When the fluorite-type CoSi2(111)/C (3.3 nm⁻²)/CoSi2(111) junction with both leads Si-terminated (bottom-up layer sequence, 0° between close-packed rows, leads aligned with one another) is calculated with r2SCAN (remark: an idealized interface; a lower structure may exist), the mean Bader charge of the interlayer's C atoms is -2.09 e, the shortest C-Si distance is 1.98 Å and the shortest C-Co distance is 3.32 Å.
When the reaction Ru(EtCp)2 → C14H17Ru* + H* (by C-H scission; Ru(EtCp)2 = bis(ethylcyclopentadienyl)ruthenium) at a full inhibitor layer of bis(dimethylamino)dimethylsilane (bound by SiMe2(NMe2)2 → SiC6H17N2* + ½ H2; 0.7 per nm²) on bare Co(0001) (1.47 nm² cell) is calculated with rev-vdW-DF2//r2SCAN+rVV10 (remark: not checked against measurements; the inhibitors move aside, over an unknown barrier), the transition-state energy (relative to the separated reactants) is -0.61 eV and the shift of the transition-state energy by the inhibitor (inhibited less uninhibited surface, each at its best site) is -0.23 eV.
When CH3OH adsorbed on Ir(211) precovered with 1.6 hfac per nm² (1.82 nm² cell, hfac: hexafluoroacetylacetonate) is calculated with optB88-vdW//rev-vdW-DF2 (remark: the same calculation in rev-vdW-DF2 missed its lab check on clean surfaces), the adsorption energy (negative if bound) is -1.33 eV.
We ran harmonic transition-state theory on r2SCAN+rVV10//rev-vdW-DF2 on CHNH* → HCN* + H* on the Si-terminated Mo3Si(110) surface (remark: the same calculation in rev-vdW-DF2 missed its lab check on barriers) and found that its log10 of the forward rate constant in s⁻¹ (200 °C) is -1.1, its log10 of the forward rate constant in s⁻¹ (300 °C) is 1.5, its log10 of the forward rate constant in s⁻¹ (400 °C) is 3.3 and its log10 of the backward rate constant in s⁻¹ (300 °C, per site at unit coverages) is 3.9.
When an O atom (neighbours Ga at 1.82 Å (which has 4 O), Zn at 1.95 Å (4 O), Ga at 1.96 Å (3 O); 3.04 Å from the defect) at an O vacancy (charge 0; the missing O was bonded to 1 In and 2 Ga; nearest metals Ga at 1.5 Å, In at 1.7 Å, Ga at 2.5 Å, Zn at 3.3 Å and In at 3.4 Å) in amorphous InGaZnO4 with a low mass density of 5.53 g cm⁻³ is calculated with r2SCAN (remark: not checked against measurements; a learned potential made the glass; with the core hole its sign may differ), the initial-state O 1s binding-energy shift (relative to its element's mean in the defect-free film) is -0.05 eV and the initial-state O 1s binding-energy shift (relative to the same atom without the defect) is -1.20 eV.
When the noncentrosymmetric orthorhombic Pca2₁ polymorph of HfO2 ((001) film, ε_biax = +3%, homogeneous ferroelectric switching, oxygen-crossing path, Pbcm intermediate structure) is calculated with RPA@r2SCAN on r2SCAN+rVV10 geometries (remark: not checked against measurements), the switching barrier is 172.9 meV per formula unit.
When Zr on B's site in Al7BN8 (Cm) (an ordered alloy) is calculated with r2SCAN with HSE06 band edges (remark: less sure for a partly filled d or f shell; a charge may not be stable; the carriers may be the host's own; the host's gap may be too narrow; this method missed its lab check), the transition level above valence band (0/-1) is 5.04 eV and the transition level below conduction band (0/-1) is 0.05 eV.
When Hf on W's site beside a vacancy of S in free-standing monolayer 2H-WS2 is calculated with HSE06 (remark: such values missed their lab check), the transition level above valence band (0/-1) is 0.84 eV, the transition level below conduction band (0/-1) is 1.52 eV, the transition level relative to the vacuum level (0/-1) is -5.27 eV, the transition level above valence band (-1/-2) is 1.83 eV, the transition level below conduction band (-1/-2) is 0.53 eV and the transition level relative to the vacuum level (-1/-2) is -4.29 eV.